Calculated properties

AuCu2Sn4 [C2/m, monoclinic] was studied in PBEsol, where its computed band gap equals 0.0 eV.
Ti2O [P42/mnm, tetragonal] was studied in HSE06, where its computed band gap equals 0.0 eV.
Within r2SCAN, YRh2B2C [I4/mmm, tetragonal] (at 10 GPa) is found to have a computed band gap of 0.0 eV.
β-cristobalite SiO2 [I-42d, tetragonal] ((100) plane strained biaxially by -1.2%) was studied in SCAN+rVV10, where its computed band gap equals 6.6 eV. As measured, unstrained SiO2 (phase not stated) has a band gap of 9.0 eV (300 K).